DFT results

CaAl12O19 [P63mc, #186] by r²SCAN -> average Bader charge of Ca 1.65 e, average Bader charge of Al 2.58 e, average Bader charge of O -1.72 e
SrUF6 [Fm-3m] by r²SCAN+U -> average Bader charge of Sr 1.76 e, average Bader charge of U 2.88 e, average Bader charge of F -0.77 e
ordered Cd0.8Zn0.2Se [R3m, #160] by r²SCAN+rVV10 -> average Bader charge of Cd 0.81 e, average Bader charge of Zn 0.84 e, average Bader charge of Se -0.81 e
Fe4Pd15Zn [P4/mmm, #123] by r²SCAN -> average Bader charge of Fe 0.85 e, average Bader charge of Pd -0.26 e, average Bader charge of Zn 0.55 e
yellow-phase RbSnI3 by r²SCAN+rVV10 -> average Bader charge of Rb 0.84 e, average Bader charge of Sn 0.97 e, average Bader charge of I -0.60 e
MnFe7 [I4/mmm, #139] by r²SCAN -> average Bader charge of Mn 0.28 e, average Bader charge of Fe -0.04 e
ScPd5Ga [P4/mmm, #123] by r²SCAN -> average Bader charge of Sc 1.67 e, average Bader charge of Pd -0.46 e, average Bader charge of Ga 0.63 e
Ba3YB24 [P4/mmm, #123] by r²SCAN -> average Bader charge of Ba 1.41 e, average Bader charge of Y 1.99 e, average Bader charge of B -0.26 e
Bi4SiSe7 [P-3m1, #164] by r²SCAN+rVV10 -> average Bader charge of Bi 1.08 e, average Bader charge of Si 0.78 e, average Bader charge of Se -0.73 e
La3Au2Zn3 [Cmcm, #63] by r²SCAN -> average Bader charge of La 1.42 e, average Bader charge of Au -1.39 e, average Bader charge of Zn -0.49 e
Rb2NaCu2F7 [I4/mmm, #139] by r²SCAN+U -> average Bader charge of Rb 0.90 e, average Bader charge of Na 0.93 e, average Bader charge of Cu 1.44 e, average Bader charge of F -0.80 e
Cr2MnCo5 [I4/mmm, #139] by r²SCAN -> average Bader charge of Cr 0.44 e, average Bader charge of Mn 0.48 e, average Bader charge of Co -0.27 e
Sc4SnSiN [Cmcm, #63] by r²SCAN -> average Bader charge of Sc 1.55 e, average Bader charge of Sn -2.05 e, average Bader charge of Si -2.17 e, average Bader charge of N -1.98 e
RuH2Cl6 [C2/c, #15] by r²SCAN+rVV10 -> average Bader charge of Ru 1.38 e, average Bader charge of H 0.36 e, average Bader charge of Cl -0.35 e
HfMnCo2 [Fm-3m, #225] by r²SCAN -> average Bader charge of Hf 1.48 e, average Bader charge of Mn 0.31 e, average Bader charge of Co -0.89 e
Mg4ZrAg [P4/mmm, #123] by r²SCAN -> average Bader charge of Mg 1.02 e, average Bader charge of Zr -1.72 e, average Bader charge of Ag -2.38 e
Na3Np2VSe6 [C2/m, #12] by r²SCAN -> average Bader charge of Na 0.86 e, average Bader charge of Np 1.84 e, average Bader charge of V 1.31 e, average Bader charge of Se -1.26 e
C6H6B2O4F2 [P-1] by r²SCAN+rVV10 -> average Bader charge of C -0.04 e, average Bader charge of H 0.46 e, average Bader charge of B 2.31 e, average Bader charge of O -1.44 e, average Bader charge of F -0.70 e
CaMgSe2 [R-3m, #166] by r²SCAN -> average Bader charge of Ca 1.49 e, average Bader charge of Mg 1.69 e, average Bader charge of Se -1.59 e
K2Cd(SeCN)4·2H2O [C2/c] by r²SCAN+rVV10 -> average Bader charge of Se -0.01 e
CsK5I6 [C2/m, #12] by r²SCAN+rVV10 -> average Bader charge of Cs 0.80 e, average Bader charge of K 0.83 e, average Bader charge of I -0.83 e
CrRh4AuGa2 [P4/mmm, #123] by r²SCAN -> average Bader charge of Cr 1.03 e, average Bader charge of Rh -0.45 e, average Bader charge of Au -0.42 e, average Bader charge of Ga 0.60 e
Rb5SiO4(OH) [C2/m, #12] by r²SCAN -> average Bader charge of Rb 0.83 e, average Bader charge of H 0.48 e, average Bader charge of Si 3.26 e, average Bader charge of O -1.58 e
Ca3NiP4 [Immm, #71] by r²SCAN -> average Bader charge of Ca 1.42 e, average Bader charge of Ni 0.06 e, average Bader charge of P -1.08 e